Computed values

At the DFT-r2SCAN level, osmium-189 Mössbauer spectra of Ga₃OsBa (Pm-3m) shows an osmium isomer shift δ_IS (rel. to Ir-189 source) of -0.08 mm/s and a quadrupole coupling eQV_zz at the Os site of 0.00 mm/s.
At the r²SCAN + SOC level, K2Sc2TeS6 (C2/m) shows a valence-band spin-splitting energy of 0.00 meV, a valence-band spin-splitting coefficient α of 0.00 eV Å, a spin splitting of the conduction band of 0.00 meV and a k-linear conduction-band spin-splitting coefficient of 0.00 eV Å.
At the DFT-r2SCAN level, TlHgY (P-3m1) shows an average QTAIM atomic volume of Y of 18.0 Å^3, an average QTAIM atomic volume of Hg of 27.9 Å^3 and an average QTAIM atomic volume of Tl of 31.5 Å^3.
At the r²SCAN + SOC level, FeNb₄Ge (P4/mcc) shows a m_L(Nb) with spins along the c direction of -0.004 Bohr magnetons, a m_L(Fe) with spins along the c direction of 0.061 Bohr magnetons, a Nb orbital magnetic moment (spin quantization axis along b) of 0.000 Bohr magnetons and a Fe orbital magnetic moment (spin quantization axis along b) of 0.043 Bohr magnetons.
According to DFT-HSE06, SnCuY (P6₃/mmc) has a calculated E_gap of 0.00 eV.
At the DFT-r2SCAN level, Zn₆RhNiBa₂ (R-3m) shows an average volume per atom of 21.4 A^3/atom.
At the DFT-r2SCAN level, Mg₂Ca₆P (Fm-3m) shows a volume-normalised absorption cross-section of a small spherical particle in water over 400–700 nm of 44 μm²/μm³ and a volume-normalised absorption cross-section of a small spherical particle in water over 700–1350 nm of 10 μm²/μm³.
According to r²SCAN+U, Cu3Mn4ThO12 (Im-3) has a B_0 of 212 GPa.
At the DFT-r2SCAN level, Al₄NiSc₂Si₂ (I4/mmm) shows an elastic constant C11 of 200 GPa, an elastic constant C12 of 57.1 GPa, an elastic constant C13 of 61.2 GPa, an elastic constant C33 of 227 GPa, an elastic constant C44 of 62.5 GPa and an elastic constant C66 of 71.2 GPa.
At the DFT-HSE06 level, BiRb₅O₄F₂ (Amm2) shows a calculated lowest direct bandgap of 3.72 eV, a calculated fundamental gap including spin–orbit effects of 3.74 eV and a calculated lowest direct energy gap with spin–orbit effects of 3.74 eV.
At the DFT-HSE06 level, VCrCs₂S₄ (Fddd) shows a calculated lowest direct bandgap of 1.26 eV.
According to DFT-r2SCAN, Ir₂O₂F₃ (C2/c) has an elastic constant C44 of 106 GPa, an elastic constant C55 of 37.4 GPa, an elastic constant C66 of 54.3 GPa, an elastic constant C15 of 29.0 GPa, an elastic constant C25 of -11.8 GPa and an elastic constant C35 of -9.1 GPa.
According to DFT-HSE06, PtNaCsAs₂ (Cmcm) has a calculated E_gap of 0.95 eV.
At the r²SCAN+rVV10 level, Na2MgGeBr6 (R3) shows a m_e* in the ab plane of 1.2 mₑ and a c-axis electron effective mass of 0.56 mₑ.
According to r²SCAN+rVV10, Na2MgZnSb2 (Ibam) has a n(Zn 3d) per atom summed over filled states of 10, a normalized first moment of the occupied Zn 3d projected density of states about the VBM of -7.32 eV, a n(Sb 5s) per atom summed over filled states of 1.8, a normalized first moment of the occupied Sb 5s projected density of states about the VBM of -9.05 eV, a n(Sb 5p) per atom summed over filled states of 4.7 and a normalized first moment of the occupied Sb 5p projected density of states about the VBM of -2.12 eV.
At the DFT-r2SCAN level, CaLa6In5 (Immm) shows a mean net atomic charge of Ca from Bader analysis of 1.13 e, a mean net atomic charge of La from Bader analysis of 1.08 e and a mean net atomic charge of In from Bader analysis of -1.52 e.
At the DFT-r2SCAN level, CaMg3Au2 (Pmc21) shows an average QTAIM atomic volume of Ca of 14.3 Å^3, an average QTAIM atomic volume of Mg of 8.0 Å^3 and an average QTAIM atomic volume of Au of 45.7 Å^3.
According to DFT-r2SCAN, SmMoO4Cl (C2/m) has a modulus of rigidity of 20.7 GPa, a modulus of elasticity of 56.8 GPa, a Poisson ratio (ν) of 0.37, a crystallographic density D_x of 4.53 g/cm3, a hydrostatic bulk modulus of 75.1 GPa and a universal anisotropy factor A_U of 6.6.
At the GW (G₀W₀@r²SCAN) level, Be₃K₄O₅ (C2/c) shows a calculated lowest direct bandgap of 6.26 eV, a Z(VBM) of 0.79 and a Z factor at the conduction band edge of 0.87.
According to DFT-r2SCAN, Mg3RhPd2 (P4/mmm) has a n(Rh 4d) per atom summed over filled states of 8.9, a centre of gravity of the occupied Rh 4d states with respect to the Fermi energy of -1.86 eV, a n(Pd 4d) per atom summed over filled states of 9.7 and a centre of gravity of the occupied Pd 4d states with respect to the Fermi energy of -3.19 eV.
At the r²SCAN shifted to the HSE06 gap level, RuZnSr₂O₅ (Cmc2₁) shows a RI (long-wavelength limit) of 2.16, a high-frequency dielectric constant ε_∞ of 4.64, a n(589 nm) of 2.26, a zero-frequency electronic birefringence Δn(0) of 0.232, a birefringence (λ = 589 nm) of 0.302 and a direct absorption onset at α = 1 μm⁻¹ of 3.12 eV.
At the r²SCAN+rVV10 shifted to the HSE06 gap level, C₆H₁₆Cl₂N₂O₃ (P2₁) shows a n_b(589 nm) of 1.63, an index of refraction at 589 nm almost perpendicular to the ab-plane of 1.63 and a refractive index at 589 nm in a direction 7° from the a axis of 1.67.
At the DFT-r2SCAN level, Zn₃Ag₂Hf (P4/mmm) shows a lightness (L*) of 84, an a* coordinate in CIELAB color space of 2, a b* coordinate in CIELAB colour space of 19 and a chroma (C*_ab) of 19.
According to DFT-r2SCAN, Pd₄La₃P₄ (Immm) has a d_NN(P–P) of 2.31 angstrom, a first-neighbor distance r(Pd–P) of 2.40 angstrom, a first-neighbor distance r(La–Pd) of 3.13 angstrom and a first-neighbor distance r(La–P) of 3.15 angstrom.